Calculated properties

Zr2TiO6 [P321] by r2SCAN => magnetization M 0.00 μ_B/atom